Calculated properties

DD-PBE0 on HSE06 geometries predicts that an aluminum vacancy defect paired with hafnium incorporated on the aluminum sublattice in alpha-Al2O3 (charge -1, spin 1/2, about C1 symmetry, nucleus: O with 4 Al at 1.86 to 2.02 Å, 2.5 Å from the atom with the most spin) has a ¹⁷O isotropic hyperfine coupling constant of -16.9 MHz, an anisotropic ¹⁷O hyperfine coupling constant b (A∥ = a + 2b) of -15.6 MHz and a spin density integrated over the atom's Voronoi cell of 0.085 electrons.
r2SCAN on HSE06 geometries gives an interstitial lithium atom paired with titanium incorporated on the hafnium sublattice in m-HfO2 (charge -1, spin 1, about C1 symmetry, nucleus: O with 3 Hf at 2.09 to 2.18 Å and 1 Ti at 2.19 Å, 2.19 Å from the atom with the most spin) (remark: in a test radical the isotropic part was over 25% off the all-electron value) a ¹⁷O isotropic hyperfine coupling constant of 0.47 MHz and an anisotropic ¹⁷O hyperfine coupling constant b (A∥ = a + 2b) of 0.77 MHz.
DD-PBE0 on HSE06 geometries gives a gallium vacancy defect paired with hafnium incorporated on the gallium sublattice in monoclinic Ga2O3 (charge 0, spin 1, on the Ga site with 4 O at a mean 1.84 Å and the Ga site with 4 O at a mean 1.84 Å, about C2h symmetry, nucleus: O with 2 Ga at 1.98 to 1.99 Å, with the most spin, mean of 2 alike) a ¹⁷O isotropic hyperfine coupling constant of -23.6 MHz, an anisotropic ¹⁷O hyperfine coupling constant b (A∥ = a + 2b) of -68.1 MHz, a ¹⁷O NQCC of -14.9 MHz and a spin density integrated over the atom's Voronoi cell of 0.943 electrons.
DD-PBE0 on HSE06 geometries predicts that an interstitial hydrogen atom paired with fluorine incorporated on the oxygen sublattice in C-type Y2O3 (charge -1, spin 1/2, about C1 symmetry, nucleus: O with 4 Y at 2.22 to 2.28 Å, 4.02 Å from the atom with the most spin) has a ¹⁷O isotropic hyperfine coupling constant of -15.8 MHz, an anisotropic ¹⁷O hyperfine coupling constant b (A∥ = a + 2b) of -3.58 MHz, a ¹⁷O NQCC of -0.83 MHz and a spin density integrated over the atom's Voronoi cell of 0.066 electrons.
HSE06 gives lanthanum incorporated on the zirconium sublattice paired with fluorine incorporated on the oxygen sublattice in ordered Hf0.5Zr0.5O2 (space group Pc, No. 7) (polar orthorhombic phase, Hf and Zr in alternate (001) planes, charge +1, spin 1/2, on the O site with 2 Hf and 1 Zr at a mean 2.11 Å, about C1 symmetry, nucleus: O with 1 O at 2.07 Å, 2 Hf at 2.20 to 2.33 Å and 2 Zr at 2.21 to 2.26 Å, 2.07 Å from the atom with the most spin) (remark: a lower, rearranged state exists) a ¹⁷O isotropic hyperfine coupling constant of -72.8 MHz, an anisotropic ¹⁷O hyperfine coupling constant b (A∥ = a + 2b) of -65.7 MHz, a ¹⁷O NQCC of -6.43 MHz, an asymmetry parameter η of 0.23, a spin density integrated over the atom's Voronoi cell of 0.402 electrons and a s contribution to the site's PAW-sphere spin magnetisation of 0.012 electrons.
r2SCAN on HSE06 geometries gives nickel incorporated on the zirconium sublattice in m-ZrO2 (charge 0, spin 1, about C1 symmetry, nucleus: O with 1 Ni at 1.86 Å and 2 Zr at 2.07 to 2.08 Å, 1.86 Å from the atom with the most spin) (remark: a lower, rearranged state exists; in a test radical the isotropic part was over 25% off the all-electron value) a ¹⁷O isotropic hyperfine coupling constant of -2.62 MHz and an anisotropic ¹⁷O hyperfine coupling constant b (A∥ = a + 2b) of 2.96 MHz.
r2SCAN on HSE06 geometries gives F on O's site next to interstitial H in ZrSiO4 (space group I41/amd) (charge -1, spin 1/2, about C1 symmetry, nucleus: O with 1 Si at 1.61 Å and 2 Zr at 2.20 to 2.23 Å, 2.23 Å from the atom with the most spin) (remark: in a test radical the isotropic part was over 25% off the all-electron value) a ¹⁷O isotropic hyperfine coupling constant of -0.08 MHz and an anisotropic ¹⁷O hyperfine coupling constant b (A∥ = a + 2b) of -1.20 MHz.
DD-PBE0 on HSE06 geometries gives an interstitial fluorine atom paired with hafnium incorporated on the indium sublattice in bixbyite In2O3 (charge +1, spin 1/2, on the In site with 6 O at a mean 2.19 Å, about C1 symmetry, nucleus: O with 1 Hf at 2.15 Å and 3 In at 2.19 to 2.22 Å, 2.58 Å from the atom with the most spin) (remark: a lower, rearranged state exists) a ¹⁷O isotropic hyperfine coupling constant of -6.36 MHz, an anisotropic ¹⁷O hyperfine coupling constant b (A∥ = a + 2b) of -7.32 MHz, a ¹⁷O NQCC of -1.14 MHz and a spin density integrated over the atom's Voronoi cell of 0.038 electrons.
r2SCAN on HSE06 geometries gives an interstitial hydrogen atom paired with titanium incorporated on the hafnium sublattice in hafnon (HfSiO4) (charge 0, spin 1/2, about C1 symmetry, nucleus: O with 1 Si at 1.61 Å, 1 Ti at 2.09 Å and 1 Hf at 2.21 Å, 2.09 Å from the atom with the most spin) (remark: in a test radical the isotropic part was over 25% off the all-electron value) a ¹⁷O isotropic hyperfine coupling constant of 1.86 MHz and an anisotropic ¹⁷O hyperfine coupling constant b (A∥ = a + 2b) of -2.29 MHz.
HSE06 gives technetium incorporated on the magnesium sublattice in B1 MgO (charge +2, spin 3/2, about Oh symmetry, nucleus: O with 1 Tc at 2.02 Å and 5 Mg at 2.15 to 2.24 Å, 2.02 Å from the atom with the most spin, mean of 6 alike) a ¹⁷O isotropic hyperfine coupling constant of -1.65 MHz, an anisotropic ¹⁷O hyperfine coupling constant b (A∥ = a + 2b) of 3.08 MHz, a ¹⁷O NQCC of -3.00 MHz, an asymmetry parameter η of 0.00, a spin density integrated over the atom's Voronoi cell of 0.097 electrons and a s contribution to the site's PAW-sphere spin magnetisation of 0.001 electrons.
HSE06 predicts that iridium incorporated on the tin sublattice in rutile SnO2 (charge +2, spin 1/2, about D2h symmetry, nucleus: O with 3 Sn at 2.05 to 2.08 Å, 3.8 Å from the atom with the most spin, mean of 4 alike) has a ¹⁷O isotropic hyperfine coupling constant of -2.73 MHz, an anisotropic ¹⁷O hyperfine coupling constant b (A∥ = a + 2b) of -1.22 MHz, a ¹⁷O NQCC of 6.73 MHz, an asymmetry parameter η of 0.15, a spin density integrated over the atom's Voronoi cell of 0.006 electrons and a l = 1 component of the spin population in the atom's PAW sphere of 0.006 electrons.
DD-PBE0 on HSE06 geometries gives C on Si's site next to interstitial Na in alpha-quartz SiO2 (space group P3221) (charge 0, spin 1/2, about C1 symmetry, nucleus: O with 1 C at 1.32 Å and 1 Si at 1.61 Å, 1.32 Å from the atom with the most spin) a ¹⁷O isotropic hyperfine coupling constant of -83.4 MHz, an anisotropic ¹⁷O hyperfine coupling constant b (A∥ = a + 2b) of -14.7 MHz, a ¹⁷O NQCC of -10.5 MHz and a spin density integrated over the atom's Voronoi cell of 0.086 electrons.
HSE06 predicts that molybdenum incorporated on the titanium sublattice in tetragonal SrTiO3 (charge +1, spin 1/2, about C1 symmetry, nucleus: O with 1 Mo at 1.96 Å, 1 Ti at 1.99 Å and 2 Sr at 2.70 to 2.72 Å, 1.96 Å from the atom with the most spin) (remark: some of the distortion may be the host's own) has a ¹⁷O isotropic hyperfine coupling constant of -0.70 MHz, an anisotropic ¹⁷O hyperfine coupling constant b (A∥ = a + 2b) of -8.60 MHz, a ¹⁷O NQCC of -1.98 MHz, an asymmetry parameter η of 0.57, a spin density integrated over the atom's Voronoi cell of 0.058 electrons and a l = 1 component of the spin population in the atom's PAW sphere of 0.031 electrons.
PBEsol on HSE06 geometries gives an oxygen vacancy defect paired with yttrium incorporated on the germanium sublattice in alpha-quartz GeO2 (charge 0, spin 1/2, about C1 symmetry, nucleus: O with 2 Ge at 1.75 to 1.77 Å, 1.77 Å from the atom with the most spin) (remark: this charge is never the stable one) a ¹⁷O isotropic hyperfine coupling constant of -20.3 MHz, an anisotropic ¹⁷O hyperfine coupling constant b (A∥ = a + 2b) of -15.3 MHz, a ¹⁷O NQCC of -6.19 MHz and a spin density integrated over the atom's Voronoi cell of 0.091 electrons.